DFT results

crystal, space group, system, functional, remark, work function [eV], experiment
rhombohedral BaIrGa2 (11-20) surface, "R-3m, No. 166", 6.4 Å thick film, r²SCAN, -, 3.17, -
rhombohedral Fe2Co2Al (0001) surface, "R-3m, No. 166", 12.4 Å thick film, PBEsol, -, 4.16, -
CaY4Rh5, P4/mmm, "(110) surface, 4.8 Å film", PBEsol, -, 3.33, -
PtSi, I4/mcm, "(100) surface, 8.2 Å film", r²SCAN, -, 4.62, PtSi (Pnma): work function = 5.4 eV (300 K)
orthorhombic MnPt3Cu (110) surface, "Cmcm, No. 63", 7.6 Å thick film, HSE06, not the ground state, 4.84, -
Co2ZnAl3, P4/mmm, "(101) surface, 10.9 Å film", r²SCAN, -, 4.15, -
rhombohedral CoNi2Cu (11-20) surface, "R-3m, No. 166", 4.9 Å thick film, BEEF-vdW, -, 4.63, -
rhombohedral BaCaIrGa (11-20) surface, "R3m, No. 160", 4.3 Å thick film, r²SCAN, -, 2.51, -
Hf5AlPb2, I4/mcm, "(101) surface, 12.3 Å film", HSE03, -, 3.70, -
hexagonal CaPd2Sn (10-10) surface, "P63/mmc, No. 194", 7.9 Å thick film, r2SCAN+D3(BJ)-ATM, -, 3.46, -
orthorhombic Rh3CuZn2 (010) surface, "Cmmm, No. 65", 18.9 Å thick film, PBEsol, -, 5.05, -
triclinic Ba2Sr2Ca3 (010) surface, "P-1, No. 2", 17.0 Å thick film, HSE06, -, 2.66, -
HfTiS4, -, "point defect Ta_Hf in a sheet, on 1 of 6 sublattice sites", mBEEF, doubtful, 5.70, -
monoclinic Ca2Ni2Ga3 (100) surface, "C2/m, No. 12", 4.5 Å thick film, PBEsol, -, 2.69, -
rhombohedral PtNiO2 (11-20) surface, "R-3m, No. 166", 7.1 Å thick film, PBEsol, not the ground state, 4.78, -
tetragonal WMoCr (100) surface, "P4/nmm, No. 129", 9.1 Å thick film, r²SCAN, -, 4.04, -
rhombohedral PtBi2Se (11-20) surface, "R-3m, No. 166", 5.9 Å thick film, TM, -, 4.41, -
monoclinic Pd8InAl2 (100) surface, "C2/m, No. 12", 6.4 Å thick film, r2SCAN+D3(BJ), -, 4.63, -
Pt4NiAu, P4/mmm, "(110) surface, 7.8 Å film", HSE06, -, 5.32, -
orthorhombic HfZrGe2 (110) surface, "Pmc21, No. 26", 9.4 Å thick film, r2SCAN+SOC, -, 3.23, -
hexagonal Ta4C2SbAs (11-20) surface, "P-6m2, No. 187", 5.0 Å thick film, HSE06, -, 4.32, -
hexagonal Nb3CN2 (10-10) surface, "P-62m, No. 189", 8.9 Å thick film, PBEsol, -, 3.98, -
IrPt2, P-3m1, "(10-10) surface, 16.7 Å film", MS0, -, 5.59, -
Ni3Bi2Te2, -, "thin (001)-oriented layer, about 12 Å thick, orientation given in the ordered crystal's axes, with arsenic in place of the outermost bismuth", HSE06, -, 4.92, -